Task: estimate the PBEsol result for trigonal AuScSe2 (space group P3m1, #156).
Answer: theoretical bandgap 0.76 eV